Computed values

Al<sub>2</sub>CoNi [Fm-3m] / DFT (PBEsol) / net magnetic moment μ 0.20 μB/atom
HfTi<sub>8</sub> [Amm2], (001)-plane biaxial strain: +2% / PET-MAD-S 1.6 (machine-learned potential) / strain energy 9.126 meV per atom / average in-plane stress (σ<sub>xx</sub> + σ<sub>yy</sub>)/2 (tensile > 0) 4.058 GPa
monoclinic yttria [C2/m] / PBE0@PBE / calculated direct band gap 6.718 eV; vs lab value: Y2O3 (Ia-3): band gap 5.6 eV (approximate value)
cubic perovskite O<sub>3</sub>SrTa [Pm-3m] / DFT (PBE) / heat of formation -2.85 eV/atom
ordered Si<sub>2.5</sub>Ge<sub>0.5</sub>N<sub>4</sub> [Pm] / PW91 / calculated direct band gap 4.302 eV
ordered Hf<sub>0.5</sub>Zr<sub>0.5</sub>SiO<sub>4</sub> [Pm] / SCAN (remark: doubtful: it includes the strain energy of another functional's geometry) / heat of formation -3.31 eV/atom
Si<sub>2</sub>TiW [Imm2] / PET-OMat-S (machine-learned potential) / volume per atom 14.8 Å³/atom
ordered AlAs<sub>0.5</sub>Sb<sub>0.5</sub> [R3m], (11-20)-plane biaxial strain: +1% / r2SCAN+rVV10 / volume per atom 26.3 Å³/atom